Cs4Au2PBi in Amm2 by DFT-LDA => direction-averaged hole mass mh (harmonic mean) 0.792 m0
LuTaO4 (lutetium orthotantalate) in I41/a, #88, pressurized to 20 GPa by GGA-PBEsol => direction-averaged hole mass mh (harmonic mean) 1.784 m0
C18H14O2Se2 in P-1, #2, ε_biax = -1.5% in the (010) plane by r²SCAN+rVV10+SOC (remark: doubtful) => direction-averaged hole mass mh (harmonic mean) 1.222 m0
KCuC2N2 in R-3m by r²SCAN => direction-averaged hole mass mh (harmonic mean) 4.622 m0
CsNaBr2 in P4/nmm, #129, (001) plane strained biaxially by +1.5%, remaining dimensions unchanged by HSE (remark: doubtful) => direction-averaged hole mass mh (harmonic mean) 1.347 m0
C10H18Br2N4Se2Sn in P-1, #2 by r²SCAN+D3(BJ) (remark: doubtful) => direction-averaged hole mass mh (harmonic mean) 3.167 m0
Pb3Cd2Se5 in R-3m, #166 by BLYP => direction-averaged hole mass mh (harmonic mean) 0.287 m0
Sn2Cd2S3Se in Pmm2, #25 by GGA-PBEsol => direction-averaged hole mass mh (harmonic mean) 0.714 m0, median of the optical transition energies 3.807 eV
CsSrBi in P4/nmm, #129, pressurized to 2 GPa by HSE (remark: doubtful) => direction-averaged hole mass mh (harmonic mean) 0.897 m0
Si2H2Cl4 in P21/c, #14 by rVV10 (remark: doubtful) => direction-averaged hole mass mh (harmonic mean) 2.568 m0
InAl5P6 in C222, #21 by r²SCAN+D3(BJ) => direction-averaged hole mass mh (harmonic mean) 0.358 m0
SiCl4 (silicon(IV) chloride) in I-43m, #217, pressurized to 0.5 GPa by rVV10 => direction-averaged hole mass mh (harmonic mean) 1.745 m0
C14H12F12I2N2 in P-1, #2, pressurized to 4 GPa by DFT-LDA (remark: doubtful) => direction-averaged hole mass mh (harmonic mean) 2.422 m0
CaB2F8 in P-3m1, #164, ε_biax = +0.8% in the (0001) plane by r²SCAN+rVV10 (remark: doubtful) => direction-averaged hole mass mh (harmonic mean) 6.680 m0
Cs2CoSeSF in Cm, #8, -1% uniaxial deformation along [11-20] by r²SCAN (remark: doubtful) => direction-averaged hole mass mh (harmonic mean) 2.557 m0
magnesium aluminium oxide spinel in Fd-3m, #227, ε_biax = -1% in the (110) plane by SCAN => direction-averaged hole mass mh (harmonic mean) 2.078 m0
Pb2SnI6 in R-3m, #166 by r²SCAN (remark: doubtful) => direction-averaged hole mass mh (harmonic mean) 2.991 m0
Hf2PdS6 in P-1, #2 by GLLB-SC (remark: doubtful) => direction-averaged hole mass mh (harmonic mean) 1.222 m0
C4H4O2 in P-1, #2 by DFT-LDA (remark: doubtful) => direction-averaged hole mass mh (harmonic mean) 3.338 m0
WSBr4 (tungsten sulfide tetrabromide) in P-1, #2, pressurized to 2 GPa by rev-vdW-DF2 (remark: doubtful) => direction-averaged hole mass mh (harmonic mean) 1.232 m0
KYIn2Cl6 in R3, #146 by DFT-LDA => direction-averaged hole mass mh (harmonic mean) 4.074 m0
C4H4TlI3N2 in P-1, #2, +1.5% uniaxial deformation along [010] by r²SCAN+D3(BJ) (remark: doubtful) => direction-averaged hole mass mh (harmonic mean) 2.861 m0
Na2AlH5 in P4/mmm, +3.6% biaxial strain in the (110) plane by r²SCAN+rVV10 => direction-averaged hole mass mh (harmonic mean) 0.930 m0, median of the optical transition energies 7.435 eV, energy relative to the unstrained structure 5.801 meV/atom, average in-plane stress (σxx + σyy)/2 (tensile > 0) 2.026 GPa
LaCrS3 in R-3, #148 by GGA-PBEsol => direction-averaged hole mass mh (harmonic mean) 0.188 m0, largest local magnetic moment (spin contribution) 2.633 Bohr magnetons
LiHfPtGa in F-43m, #216 by GGA-PBEsol => direction-averaged hole mass mh (harmonic mean) 0.630 m0, polycrystalline shear modulus in the Voigt-Reuss-Hill approximation 73.73 GPa, Hill-averaged Young's modulus 190.1 GPa, elastic constant C11 202.8 GPa, elastic constant C12 124.0 GPa
Sn3PtS2Se6 in P2/m by r²SCAN+D3(BJ) => direction-averaged hole mass mh (harmonic mean) 0.495 m0
Ba3RhC3N3 in P63/m, #176, uniaxial [11-20] strain of +1.6%, laterally clamped by r²SCAN => direction-averaged hole mass mh (harmonic mean) 1.497 m0, energy relative to the unstrained structure 1.263 meV/atom, uniaxial stress σ (positive in tension) 1.416 GPa
CaPb2Te3 in Immm, #71, +0.5% uniaxial deformation along [010] by TASK => direction-averaged hole mass mh (harmonic mean) 0.208 m0
Na4K2I5Cl in C2/m, +3.6% shear strain between [010] and [001] by HSE => direction-averaged hole mass mh (harmonic mean) 0.995 m0, energy relative to the unstrained structure 0.968 meV/atom, tangential stress 0.245 GPa
SiO2 (silicon(IV) oxide) in P6322, #182 by TM (remark: doubtful) => direction-averaged hole mass mh (harmonic mean) 1.650 m0
C26H12Se8 in P-1, #2, fixed C26H12S8 cell by HSE06+D3(BJ) (remark: doubtful) => direction-averaged hole mass mh (harmonic mean) 0.845 m0
K2AlGaS4 in C2 by DFT-LDA => direction-averaged hole mass mh (harmonic mean) 1.559 m0